Calculated properties

Compound	Functional	d(Ga-I) to the leaving ligand in the reactant [Å]	Σ(Wiberg-Mayer bond orders) to the leaving ligand	k_rel (relaxed force constant) of the bond undergoing dissociation [N/m]	q_Bader(leaving ligand) in the reactant [e]	Electronic bond dissociation energy without fragment relaxation [kJ/mol]
the gas-phase reaction GaMe2I → GaMe2 + I	PBE0-D3(BJ)	2.520	1.07	142	-0.52	371